formula & symmetry & system & functional & remark & result \\
\hline
Rb$_2$CaSe$_2$O$_8$ & #166 & in the unit cell of Rb$_2$PbSe$_2$O$_8$ & SevenNet-l3i5 (machine-learned potential) & - & Hill shear modulus 11.38 GPa; Hill-averaged Young's modulus 29.53 GPa; C$_{11}$ 46.99 GPa; C$_{12}$ 25.78 GPa; C$_{13}$ 9.77 GPa; C$_{33}$ 39.04 GPa \\
TiW$_2$CrN$_4$ & #156 & P3m1 ordering, 4% unlike pairs & r²SCAN & - & mass per unit volume 10.95 g/cm3; nearest-neighbor distance averaged over all atoms 2.114 angstrom; unit-cell parameter a 2.870 angstrom; c lattice constant 22.27 angstrom \\
V$_4$N & #221 & in the unit cell of Mn$_4$N & r2SCAN+SOC & - & near-Fermi-level density of states (DOS, window half-width ≈ 0.2 eV) 0.975 states/eV per atom \\
KClF$_6$ & #166 & +1.6% biaxial strain in (11-20), no Poisson relaxation & HSE06+BSE & - & binding energy E$_{bind}$ of the lowest momentum-direct exciton 2.875 eV; spectral position of the lowest-energy bright exciton 2.439 eV \\
Sr2IrRhZn4 & Amm2 & +2.25% shear strain between [001] and [100] & r²SCAN & - & nearest-neighbor distance averaged over all atoms 2.678 angstrom; shortest Ir–neighbor distance in the first coordination shell 2.542 angstrom; distance from Ir to its farthest first-shell neighbor 2.559 angstrom \\
BaSiF & #166 & - & GGA-PBEsol & - & cell volume per atom 22.5 A^3/atom \\
ordered Mg$_{0.6}$Hg$_{0.2}$Zn$_{0.2}$S & #160 & (11-20) biaxial strain, ε = +0.5% & r²SCAN & - & cell volume per atom 22.8 A^3/atom \\
Nb$_3$CoNi$_2$Si$_3$ & #156 & (0001) biaxial strain, ε = +1% & WC & doubtful: the average over energy may be far from the value at the Fermi level itself, and can even change the other way & near-Fermi-level density of states (DOS, window half-width ≈ 0.2 eV) 0.515 states/eV per atom \\